Computed values

Within HSE, interstitial Au in 4H-SiC in P63mc (4H polytype, charge 0, spin 1/2, about C1 symmetry, nucleus: Au with 3 C at 1.98 to 2.41 Å and 4 Si at 2.15 to 2.58 Å, part of the defect, 2.15 Å from the atom with the most spin) (remark: this charge is never the stable one) is found to have a net unpaired spin inside the atomic Voronoi polyhedron of 0.005 electrons and a PAW-sphere p spin population of the atom of 0.006 electrons.
Within r2SCAN on HSE06 geometries, O on C's site next to O on C's site in C in Fd-3m (charge -1, spin 1/2, about Cs symmetry, nucleus: C with 4 C at 1.48 to 1.55 Å, 1.48 Å from the atom with the most spin, mean of 2 alike) is found to have a net unpaired spin inside the atomic Voronoi polyhedron of -0.008 electrons.
Within DD-PBE0 on HSE06 geometries, an iron dopant on a hafnium site (Fe_Hf) in hafnon (HfSiO4) (charge -1, spin 5/2, about D2d symmetry, nucleus: Si with 4 O at 1.61 to 1.64 Å, 2.99 Å from the atom with the most spin, mean of 2 alike) is found to have a net unpaired spin inside the atomic Voronoi polyhedron of 0.001 electrons.
Within PBEsol on HSE06 geometries, the aluminum–selenium complex (Al_Si–Se_Si) in diamond cubic Si in Fd-3m (charge 0, spin 1/2, about C3v symmetry, nucleus: Si with 4 Si at 2.35 to 2.36 Å, 5.81 Å from the atom with the most spin, mean of 6 alike) (remark: probably depends on the cell's size) is found to have a net unpaired spin inside the atomic Voronoi polyhedron of 0.008 electrons.
Within r2SCAN on HSE06 geometries, the carbon–magnesium complex (C_O–Mg_Hf) in monoclinic HfO2 (charge 0, spin 1, on the O site with 3 Hf at a mean 2.08 Å, about C1 symmetry, nucleus: Hf with 6 O at 2.09 to 2.18 Å and 1 C at 2.34 Å, 2.34 Å from the atom with the most spin) (remark: the ground state is unsure) is found to have a net unpaired spin inside the atomic Voronoi polyhedron of 0.080 electrons.
Within r2SCAN on HSE06 geometries, a nickel dopant on a silicon site (Ni_Si) in Si2N2O in Cmc21 (charge -2, spin 1, about C1 symmetry, nucleus: Si with 1 O at 1.65 Å and 3 N at 1.65 to 1.75 Å, 3.04 Å from the atom with the most spin) is found to have a net unpaired spin inside the atomic Voronoi polyhedron of 0.006 electrons.
Within HSE, the yttrium–yttrium complex (Y_Zr–Y_Zr) in monoclinic ZrO2 in P21/c (charge -1, spin 1/2, about C1 symmetry, nucleus: Y with 7 O at 2.18 to 2.34 Å, part of the defect, 2.34 Å from the atom with the most spin) (remark: this charge is never the stable one) is found to have a net unpaired spin inside the atomic Voronoi polyhedron of -0.006 electrons, a Ns↑ − Ns↓ in the atom's PAW sphere of -0.001 electrons, a PAW-sphere p spin population of the atom of -0.004 electrons and an atomic d spin population ρd (PAW sphere) of -0.008 electrons.
Within PBEsol on HSE06 geometries, a scandium dopant on a lanthanum site (Sc_La) in hexagonal La2O3 in P-3m1 (charge +1, spin 1/2, about Cs symmetry, nucleus: Sc with 4 O at 1.99 to 2.02 Å, part of the defect, 3.15 Å from the atom with the most spin) is found to have a net unpaired spin inside the atomic Voronoi polyhedron of -0.008 electrons.
The magnesium–vacancy complex (Mg_Ga–v_P) in zinc-blende GaP in F-43m (charge -1, spin 1/2, about Cs symmetry, nucleus: P with 4 Ga at 2.35 to 2.38 Å, 2.38 Å from the atom with the most spin, mean of 2 alike) was studied in r2SCAN on HSE06 geometries, where its net unpaired spin inside the atomic Voronoi polyhedron equals 0.067 electrons.
Within HSE, Zr on Si's site next to interstitial K in α-quartz SiO2 in P3221 (charge 0, spin 1/2, about C1 symmetry, nucleus: Zr with 4 O at 1.98 to 2.03 Å, part of the defect and with the most spin) (remark: this charge is never the stable one) is found to have a net unpaired spin inside the atomic Voronoi polyhedron of 0.688 electrons, a Ns↑ − Ns↓ in the atom's PAW sphere of 0.104 electrons, a PAW-sphere p spin population of the atom of -0.003 electrons, an atomic d spin population ρd (PAW sphere) of 0.417 electrons and a f-projected spin magnetization within the atom's PAW sphere of 0.001 electrons.
Within r2SCAN on HSE06 geometries, a chromium dopant on a titanium site (Cr_Ti) in rutile (TiO2) (charge 0, spin 1, about C2 symmetry, nucleus: Ti with 6 O at 1.90 to 2.01 Å, 2.93 Å from the atom with the most spin, mean of 2 alike) is found to have a net unpaired spin inside the atomic Voronoi polyhedron of 0.011 electrons.
Ge on Y's site next to N on O's site in cubic Y2O3 in Ia-3 (charge +3, spin 1/2, on the Y site with 6 O at a mean 2.28 Å, about C1 symmetry, nucleus: Y with 6 O at 2.20 to 2.42 Å, 3.27 Å from the atom with the most spin) was studied in DD-PBE0 on HSE06 geometries, where its net unpaired spin inside the atomic Voronoi polyhedron equals 0.004 electrons.
Within r2SCAN on HSE06 geometries, the aluminum–niobium complex (Al_Sn–Nb_Sn) in tetragonal rutile SnO2 (charge +1, spin 1/2, about Cs symmetry, nucleus: Sn with 6 O at 2.05 to 2.10 Å, 4.63 Å from the atom with the most spin, mean of 2 alike) is found to have a net unpaired spin inside the atomic Voronoi polyhedron of -0.001 electrons.
Ti on Al's site next to Zr on Al's site in wurtzite AlN in P63mc (charge +1, spin 1/2, about Cs symmetry, nucleus: Zr with 5 N at 2.03 to 2.87 Å, part of the defect, 3.12 Å from the atom with the most spin) was studied in r2SCAN on HSE06 geometries, where its net unpaired spin inside the atomic Voronoi polyhedron equals 0.075 electrons.
As on Ga's site next to a vacancy of Ga in zinc-blende GaAs in F-43m (charge 0, spin 1/2, about C1 symmetry, nucleus: As with 3 Ga at 2.43 to 2.46 Å, with the most spin) was studied in DD-PBE0 on HSE06 geometries (remark: probably depends on the cell's size), where its net unpaired spin inside the atomic Voronoi polyhedron equals 0.378 electrons.
Within DD-PBE0 on HSE06 geometries, Sc on Ga's site next to interstitial N in wurtzite GaN in P63mc (charge +2, spin 1/2, about Cs symmetry, nucleus: Ga with 4 N at 1.91 to 2.01 Å, 4.54 Å from the atom with the most spin, mean of 2 alike) is found to have a net unpaired spin inside the atomic Voronoi polyhedron of 0.002 electrons.
Within HSE, an iridium dopant on a silicon site (Ir_Si) in β-Si3N4 (charge -1, spin 1, about Cs symmetry, nucleus: Si with 4 N at 1.66 to 1.75 Å, 3.06 Å from the atom with the most spin, mean of 2 alike) (remark: the ground state is unsure) is found to have a net unpaired spin inside the atomic Voronoi polyhedron of 0.017 electrons, a Ns↑ − Ns↓ in the atom's PAW sphere of 0.003 electrons, a PAW-sphere p spin population of the atom of 0.004 electrons and an atomic d spin population ρd (PAW sphere) of 0.006 electrons.
A cobalt dopant on a hafnium site (Co_Hf) in HfZrO4 in Pc (polar orthorhombic phase, Hf and Zr in alternate (001) planes, charge -2, spin 3/2, about C1 symmetry, nucleus: Zr with 7 O at 1.98 to 2.29 Å, 3.6 Å from the atom with the most spin) was studied in r2SCAN on HSE06 geometries, where its net unpaired spin inside the atomic Voronoi polyhedron equals 0.005 electrons.
Within r2SCAN on HSE06 geometries, the vacancy–hydrogen complex (v_Ge–H_i) in alpha-Ge (at the measured lattice, charge 0, spin 1/2, about Cs symmetry, nucleus: H with 1 Ge at 1.54 Å, part of the defect, 2.75 Å from the atom with the most spin) (remark: probably depends on the cell's size; sensitive to the k-mesh) is found to have a net unpaired spin inside the atomic Voronoi polyhedron of 0.029 electrons.
Within PBEsol on HSE06 geometries, F on O's site next to Hf on Al's site in α-Al2O3 in R-3c (charge -1, spin 1/2, about C1 symmetry, nucleus: Hf with 5 O at 2.05 to 2.37 Å and 1 F at 2.11 Å, part of the defect and with the most spin) is found to have a net unpaired spin inside the atomic Voronoi polyhedron of 0.471 electrons.
A mercury dopant on a germanium site (Hg_Ge) in rutile GeO2 in P42/mnm (charge -1, spin 1/2, about D2h symmetry, nucleus: Hg with 6 O at 2.09 to 2.15 Å, part of the defect and with the most spin) was studied in PBEsol on HSE06 geometries, where its net unpaired spin inside the atomic Voronoi polyhedron equals 0.285 electrons.
Pd on Si's site in zinc-blende SiGe in F-43m (an ordered alloy, charge +1, spin 1/2, about C3v symmetry, nucleus: Ge with 3 Si at 2.39 Å and 1 Pd at 2.43 Å, with the most spin) was studied in PBEsol on HSE06 geometries (remark: sensitive to the k-mesh), where its net unpaired spin inside the atomic Voronoi polyhedron equals 0.192 electrons.